PBEsol ΔSCF on r2SCAN+rVV10 geometries gives a surface O atom (bonded to H and 2 La, and to Al of the adsorbate; donating an H bond to O; 0.2 Å above the adsorbate-free surface's top heavy atom) beside the adsorbed product of the step O-H* + AlEt3 → O-AlEt2* + C2H6 on (0001)-oriented hexagonal La₂O₃ with a hydroxylated surface carrying 10.0 OH sites per nm² (coverage = 0.83/nm2) (remark: its lab check passed, but had no case like this; one of several forms of this termination; the surface is metastable, as it has a lower form; the product may have lower forms; a little less sure, as it converged slowly) an O 1s binding energy (referenced to the vacuum level of the adsorbate-free surface, calibrated to one measured line) of 535.04 eV.